First-principles data

According to HISS, Sn4SSe6Te (space group P3m1) (+4.5% uniaxial strain along [11-20], other dimensions held) has a density of states within about 0.4 eV of the Fermi level of 0.074 states/eV per atom.
At the DFT (PBEsol) level, In2Au2Al3Sb7 (space group R3m) shows a density of states within about 0.4 eV of the Fermi level of 0.280 states/eV per atom.
According to HSE06 hybrid DFT, Co6Sn5Al (space group Cmmm) (+3.6% biaxial strain in the (010) plane) has a density of states within about 0.4 eV of the Fermi level of 0.214 states/eV per atom, a spin polarisation near the Fermi level of 13.72 % and a largest spin moment on one atom of 1.229 μB.
At the MS-B86bl level, InB5N4P2 (space group P-6m2) shows a density of states within about 0.4 eV of the Fermi level of 0.134 states/eV per atom.
According to DFT-LDA, In2B4P3Sb3 (space group P3m1) has a density of states within about 0.4 eV of the Fermi level of 0.188 states/eV per atom.
At the r2SCAN meta-GGA level, SrCaFeGeO6 (space group P42/mmc) shows a density of states within about 0.4 eV of the Fermi level of 0.126 states/eV per atom, a spin polarisation near the Fermi level of 61.04 %, a largest spin moment on one atom of 3.421 μB and an energy relative to the F-43m order of -10.53 meV/atom.
According to TM, Hf8NiCu3 (space group P4/mmm) has a density of states within about 0.4 eV of the Fermi level of 0.631 states/eV per atom.
At the DFT (PBEsol) level, cubic MgTi2O4 (-2.4% uniaxial strain along [111]) shows a density of states within about 0.4 eV of the Fermi level of 0.571 states/eV per atom, an energy relative to the unstrained cell of 3.625 meV/atom and a uniaxial stress, positive in tension of -4.333 GPa.
At the mBEEF level, TaHf7N4 (space group P3m1) shows a density of states within about 0.4 eV of the Fermi level of 0.539 states/eV per atom.
At the HSE06 hybrid DFT level, PtRuNiSi3 (space group Pm) shows a density of states within about 0.4 eV of the Fermi level of 0.155 states/eV per atom.
According to rMS-RPBEl, PbSi9C2 (space group P3m1) has a density of states within about 0.4 eV of the Fermi level of 0.143 states/eV per atom.
At the rev-vdW-DF2 level, Ti4SnSe6Te4 (space group P3m1) shows a density of states within about 0.4 eV of the Fermi level of 0.523 states/eV per atom.